Simulation summary

Task: estimate the r²SCAN result for ScZr2Si2 in P4/mbm, #127.
Answer: stiffness coefficient c11 252 GPa, stiffness coefficient c12 54.2 GPa, stiffness coefficient c13 80.9 GPa, stiffness coefficient c33 195 GPa, stiffness coefficient c44 109 GPa and stiffness coefficient c66 79.3 GPa

Task: estimate the r²SCAN result for Rh(SO4)F in P-1.
Answer: stiffness coefficient c11 101 GPa, stiffness coefficient c12 40.9 GPa, stiffness coefficient c13 36.9 GPa, stiffness coefficient c22 154 GPa, stiffness coefficient c23 58.8 GPa and stiffness coefficient c33 129 GPa

Q: What does r2SCAN+rVV10 give for Er(NO3)3 in P2_1/c, #14?
A: The stiffness coefficient c11 is 53.0 GPa, the stiffness coefficient c12 is 20.5 GPa, the stiffness coefficient c13 is 14.3 GPa, the stiffness coefficient c22 is 103 GPa, the stiffness coefficient c23 is 6.4 GPa and the stiffness coefficient c33 is 48.6 GPa.

Task: estimate the r²SCAN result for LaRu2B2 in Fddd, #70.
Answer: stiffness coefficient c11 234 GPa, stiffness coefficient c12 144 GPa, stiffness coefficient c13 157 GPa, stiffness coefficient c22 303 GPa, stiffness coefficient c23 101 GPa and stiffness coefficient c33 255 GPa

Q: What does r²SCAN give for Sc3Al2Ge4 in C2/m, #12?
A: The stiffness coefficient c46 is 10.3 GPa.

Q: What does r²SCAN give for TiVAl in C2/m, #12?
A: The stiffness coefficient c44 is 31.5 GPa, the stiffness coefficient c55 is 88.4 GPa, the stiffness coefficient c66 is 120 GPa, the stiffness coefficient c15 is -10.1 GPa, the stiffness coefficient c25 is -3.1 GPa and the stiffness coefficient c35 is -3.3 GPa.

Q: What does r²SCAN give for CaMg4Ag2 in P4_2/mnm, #136?
A: The stiffness coefficient c11 is 57.4 GPa, the stiffness coefficient c12 is 38.8 GPa, the stiffness coefficient c13 is 38.1 GPa, the stiffness coefficient c33 is 73.5 GPa, the stiffness coefficient c44 is 31.2 GPa and the stiffness coefficient c66 is 26.5 GPa.

Task: estimate the r²SCAN result for Sr2AlSi2 in C2/m, #12.
Answer: stiffness coefficient c11 76.1 GPa, stiffness coefficient c12 23.8 GPa, stiffness coefficient c13 25.8 GPa, stiffness coefficient c22 90.3 GPa, stiffness coefficient c23 29.6 GPa and stiffness coefficient c33 101 GPa

Q: What does r²SCAN give for ZrNiBC in P4/nmm, #129?
A: The stiffness coefficient c11 is 368 GPa, the stiffness coefficient c12 is 174 GPa, the stiffness coefficient c13 is 137 GPa, the stiffness coefficient c33 is 412 GPa, the stiffness coefficient c44 is 103 GPa and the stiffness coefficient c66 is 185 GPa.

Task: estimate the r²SCAN result for Ta2CuGa3 in P6_3/mmc, #194.
Answer: stiffness coefficient c11 319 GPa, stiffness coefficient c12 104 GPa, stiffness coefficient c13 107 GPa, stiffness coefficient c33 373 GPa and stiffness coefficient c44 108 GPa

Q: What does r²SCAN give for Cu6AuZn2 in C2/m, #12?
A: The stiffness coefficient c11 is 204 GPa, the stiffness coefficient c12 is 138 GPa, the stiffness coefficient c13 is 109 GPa, the stiffness coefficient c22 is 173 GPa, the stiffness coefficient c23 is 140 GPa and the stiffness coefficient c33 is 194 GPa.

Task: estimate the r²SCAN result for Zr4In3 in P6/mmm, #191.
Answer: stiffness coefficient c11 211 GPa, stiffness coefficient c12 50.4 GPa, stiffness coefficient c13 53.0 GPa, stiffness coefficient c33 206 GPa and stiffness coefficient c44 70.6 GPa